Simulation summary

fluorite-type CoSi2 (space group Fm-3m, #225), r2SCAN structure / HSE06 + Boltzmann transport with a constant mean free path (remark: not checked against measurements) / Δρ⊥/ρ0 (orbital, averaged over three axes, Bλ = 100 T·nm) 0.17 % / Δρ⊥/ρ0 (orbital, averaged over three axes, Bλ = 1000 T·nm) 6.6 % / longitudinal orbital magnetoresistance Δρ/ρ at Bℓ = 100 T nm, averaged over three axes 0.13 % / longitudinal orbital magnetoresistance Δρ/ρ at Bℓ = 1000 T nm, averaged over three axes 4.6 %
Nb5B6 (space group Cmmm), r2SCAN structure, axes a < c < b / HSE06 + Boltzmann transport with a constant mean free path (remark: not checked against measurements) / Δρ⊥/ρ0 (orbital, averaged over three axes, Bλ = 100 T·nm) 2.1 % / Δρ⊥/ρ0 (orbital, averaged over three axes, Bλ = 1000 T·nm) 52 % / longitudinal orbital magnetoresistance Δρ/ρ at Bℓ = 100 T nm, averaged over three axes 0.79 % / longitudinal orbital magnetoresistance Δρ/ρ at Bℓ = 1000 T nm, averaged over three axes 14 %
HfCo2Si2 (space group I4/mmm), r2SCAN structure / LAK + Boltzmann transport with a constant mean free path (remark: not checked against measurements) / Δρ⊥/ρ0 (orbital, averaged over three axes, Bλ = 100 T·nm) 0.82 % / Δρ⊥/ρ0 (orbital, averaged over three axes, Bλ = 1000 T·nm) 30 % / longitudinal orbital magnetoresistance Δρ/ρ at Bℓ = 100 T nm, averaged over three axes 0.35 % / longitudinal orbital magnetoresistance Δρ/ρ at Bℓ = 1000 T nm, averaged over three axes 9.6 %
ThCr2Si2-type Rh2SrAs2, r2SCAN structure / r2SCAN + spin-orbit coupling + Boltzmann transport with a constant mean free path (remark: not checked against measurements) / Δρ⊥/ρ0 (orbital, averaged over three axes, Bλ = 100 T·nm) 0.74 % / Δρ⊥/ρ0 (orbital, averaged over three axes, Bλ = 1000 T·nm) 31 % / longitudinal orbital magnetoresistance Δρ/ρ at Bℓ = 100 T nm, averaged over three axes 0.25 % / longitudinal orbital magnetoresistance Δρ/ρ at Bℓ = 1000 T nm, averaged over three axes 9.5 %